Simulation summary

At the ωB97M-V/SMD//B3LYP-D4 level, the first transition state in the aqueous cleavage of the Si-C bond of Si(OSiH3)(OH)2-CH3 (a cluster model of a low-k organosilicate) by HF with H3O⁺ (3 further explicit waters, etchant at 1 mol/L, its parts already together, associative path; at this point: Si-F forms and H transfer) shows a Wiberg bond order between the central Si and the leaving C of 0.82, a partial charge on the central Si from IAO population analysis of 1.83 e, a partial charge on the leaving carbon from intrinsic atomic orbital analysis of -0.93 e and a Wiberg bond order of the Si–F bond being formed of 0.18. At the ωB97M-V/SMD//B3LYP-D4 level, the second transition state in the aqueous cleavage of the Si-C bond of Si(OH)3-CH2F (a cluster model of a low-k film, as made or after a plasma) by OH⁻ (3 further explicit waters, etchant at 1 mol/L, associative path; at this point: Si-C breaks and H transfer) shows a Wiberg bond order between the central Si and the leaving C of 0.18, a partial charge on the central Si from IAO population analysis of 1.88 e and a partial charge on the leaving carbon from intrinsic atomic orbital analysis of -0.54 e. At the ωB97M-V/SMD//B3LYP-D4 level, the intermediate in the aqueous cleavage of the Si-C bond of Si(OH)2F-CH2SiH3 (a cluster model of SiC or SiCO) by water (helped by NH3) (3 further explicit waters, etchant at 1 mol/L, associative path; at this point: adduct) shows a Wiberg bond order between the central Si and the leaving C of 0.73, a partial charge on the central Si from IAO population analysis of 1.81 e and a partial charge on the leaving carbon from intrinsic atomic orbital analysis of -1.12 e. At the ωB97M-V/SMD//B3LYP-D4 level, the second intermediate in the aqueous cleavage of the Si-C bond of SiF3-CH=CH2 (a cluster model of a low-k film, as made or after a plasma) by water (3 further explicit waters, in pure water, associative path; at this point: adduct) shows a Wiberg bond order between the central Si and the leaving C of 0.75, a partial charge on the central Si from IAO population analysis of 1.90 e, a partial charge on the leaving carbon from intrinsic atomic orbital analysis of -0.62 e and a Si–O Wiberg index for the newly created bond of 0.65. According to ωB97M-V/SMD//B3LYP-D4, the intermediate in the aqueous cleavage of the Si-C bond of SiF3-C2H5 (a cluster model of a low-k film, as made or after a plasma) by HF (3 further explicit waters, etchant at 1 mol/L, associative path; at this point: adduct) has a Wiberg bond order between the central Si and the leaving C of 0.77, a partial charge on the central Si from IAO population analysis of 1.95 e and a partial charge on the leaving carbon from intrinsic atomic orbital analysis of -0.74 e.